DFT results

Formula & Space group & Case & Functional & Result \\
\hline
Sr2Cd2In6O12Te & Fmm2 & - & r2SCAN & highest zone-centre vibration of the computed cell 661.3 cm⁻¹ \\
Ag$_2$Sb$_2$Se$_3$S$_3$ & No. 8 & - & PBEsol & highest zone-centre vibration of the computed cell 320.1 cm⁻¹ \\
Ba$_3$SrSn$_2$S$_8$ & No. 5 & - & HSE06 & highest zone-centre vibration of the computed cell 361.4 cm⁻¹; energy of mixing from Sr2SnS4 and Ba2SnS4 in the Ama2 structure -1.517 meV/atom \\
Cs3KH4 & Pm-3m & - & HSE06 & highest zone-centre vibration of the computed cell 545.3 cm⁻¹; Poisson's ratio (Hill average) 0.206; longitudinal speed of sound in a polycrystal 2.620 km/s; transverse speed of sound in a polycrystal 1.594 km/s; elastic Debye temperature 167.2 K \\
NiPd3Si8 & Pm-3m & - & LDA & highest zone-centre vibration of the computed cell 382.6 cm⁻¹ \\
Ca$_3$SrNb$_2$O$_9$ & No. 164 & - & r2SCAN & highest zone-centre vibration of the computed cell 886.1 cm⁻¹ \\
LaAg$_2$Au$_2$In & No. 44 & - & r2SCAN & highest zone-centre vibration of the computed cell 206.2 cm⁻¹ \\
CsCl-type LaIn & Pm-3m & - & PBEsol & highest zone-centre vibration of the computed cell 117.4 cm⁻¹; Poisson's ratio (Hill average) 0.327 \\
Cs$_2$KRbAu$_4$Se$_4$ & No. 44 & - & HSE06 & highest zone-centre vibration of the computed cell 229.9 cm⁻¹; energy of mixing from CsRbAu2Se2 and CsKAu2Se2 in the Amm2 structure 0.478 meV/atom \\
Rb$_3$KPo$_2$ & No. 115 & - & r2SCAN & highest zone-centre vibration of the computed cell 101.3 cm⁻¹; energy of mixing from K2Po and Rb2Po in the Fm-3m structure 4.356 meV/atom \\
MgHgTe2 & P-4m2 & - & PBEsol & highest zone-centre vibration of the computed cell 251.8 cm⁻¹; energy of mixing from HgTe and MgTe in the F-43m structure 14.21 meV/atom \\
molybdenum tribromide & No. 12 & lattice fixed to that of MoCl$_3$ & rVV10 & highest zone-centre vibration of the computed cell 318.3 cm⁻¹; largest spin moment on one atom 1.281 μB \\